Simulation summary

Formula & Space group & System & Theory & Remark & top zone-centre optical mode [cm-1] \\
\hline
Al2NP & P3m1 & at 10 GPa & PET-OMat-S (machine-learned potential) & without LO-TO splitting & 699 \\
rhombohedral Ni$_2$Pd$_2$Rh$_3$ & R3m, no. 160 & - & MACE-MPA-0 (machine-learned potential) & without LO-TO splitting & 240 \\
tetragonal TaScO$_4$ & P-4m2, no. 115 & - & GGA-PBE & without LO-TO splitting & 663 \\
vacancy-ordered double perovskite TiRb$_2$Cl$_6$ & - & - & GGA-PBE & without LO-TO splitting & 315 \\
hexagonal SnSSe & P6$_3$mc, no. 186 & biaxially strained by +1.5% in the (0001) plane & PBE+D3 & without LO-TO splitting & 303 \\
cubic Rh$_3$YC & Pm-3m, no. 221 & uniaxially strained by -1.5% along [111] & GGA-PBEsol & without LO-TO splitting & 394 \\
trigonal CdMgPI & P3m1, no. 156 & biaxially strained by -0.5% in the (0001) plane & DFT-LDA & without LO-TO splitting & 400 \\
MgH2SeO5 & C2/c & on the lattice of MgH2SO5 & SevenNet-l3i5 (machine-learned potential) & without LO-TO splitting & 3023 \\